First-principles data

monoclinic C2H4O2SSe (Pc); r²SCAN+D3(BJ); electron effective mass m* 1.01 m_0